First-principles data

* hydroxylated α-Al2O3 (0001) facet with bridge-bonded OH at a surface concentration of 15.3/nm², O atom (in C4H13AlNO; bonded to H and Al; accepting an H bond from O) of the adsorbed product of the step O-AlH2(NEtMe2)* + H2O → O-AlH(OH)(NEtMe2)* + H2 (earlier: AlH3(NEtMe2) binds at O-H and loses H as H2), surface coverage 0.73 nm⁻²: r²SCAN+rVV10 (remark: the product may have lower forms) bonded O–H distance 0.96 Å, bonded O–Al distance 1.85 Å, H···A hydrogen-bond length (accepted from O) 1.88 Å, height relative to the topmost heavy atom of the surface before adsorption 2.2 Å
* AlN(0001) with OH (θ = 3/4) and H2O (θ = 1/4) coadsorbed on separate top-layer Al atoms, surface O atom (bonded to H and Al; accepting an H bond from N, donating an H bond to O; level with the adsorbate-free surface's top heavy atom) beside reacted NH3 (turned into NH4 (with H from the slab, with no bond to the surface)), surface coverage 1.00 nm⁻²: r²SCAN+rVV10 (remark: the slab has an unscreened polarization field; the surface is metastable, as it has a lower form; other products may be lower) bonded O–H distance 0.98 Å, bonded O–Al distance 1.75 Å, H···O distance of the donated hydrogen bond 1.81 Å, H···A hydrogen-bond length (accepted from N) 1.51 Å
* hydrogen-passivated Ge(100)-2×1 surface with a single H on every dimer atom, O atom (in HO3; bonded to H and O) of reacted O3 (turned into HO3 (with H from the slab, on Ge)), surface coverage 0.78 nm⁻²: r²SCAN+rVV10 (remark: other products may be lower) bonded O–H distance 0.97 Å, O-O bond distance 1.43 Å, height relative to the topmost heavy atom of the surface before adsorption 2.8 Å